Computed values

compound & symmetry & system & theory & remark & result & observed \\
\hline
Cu$_3$InS$_6$ (copper indium sulfide) & Cmmm & - & LDA & - & density of states N(E) averaged over approximately E$_F$ ± 0.2 eV 0.691 states/eV per atom & - \\
MgZn$_3$Se$_4$ (magnesium zinc selenide) & Cm & Cm order with 46% unlike pairs & r²SCAN & - & heat of formation -0.99 eV/atom & - \\
BaSrAl$_2$F$_{10}$ (barium strontium aluminum fluoride) & C2 & on the lattice of BaSrGa2F10 & PBEsol & - & calculated lowest direct bandgap 6.494 eV & - \\
RbAgF$_6$ (rubidium silver fluoride) & R-3 & - & MN15-L & doubtful & m$_e$* 4.08 m₀ & - \\
In$_6$Al$_2$Sb$_3$As$_5$ & R3m & at 2 GPa & r²SCAN & - & volume 28.5 A^3/atom & - \\
OII-HfO$_2$ & - & +3% biaxial strain in the (001) plane, other dimensions held & HSE06 & - & calculated band gap 4.96 eV & unstrained HfO2 (phase not stated): band gap = 5.68 eV \\
Zr3Ru & Pm-3n & - & PBEsol+DMFT & - & calculated band gap 0.00 eV & - \\
CaHgGe (calcium mercury germanide) & P6$_3$/mmc & - & PBEsol & - & density of states N(E) averaged over approximately E$_F$ ± 0.2 eV 0.158 states/eV per atom; G$_{VRH}$ 32.68 GPa; Young's modulus (Voigt–Reuss–Hill average) 83.95 GPa; stiffness matrix element C11 135.4 GPa; stiffness matrix element C12 62.05 GPa; stiffness matrix element C13 47.77 GPa & - \\